## oxygen atom occupying an interstitial hole at the (101) twin grain boundary in MnP-type NiSi, one solute atom per 1.01 nm²
PBEsol results
remark: not checked against measurements
segregation energy from its most stable form, which pushes one Ni off its site into an interstice, in bulk NiSi (negative if bound) (most stable site): -1.75 eV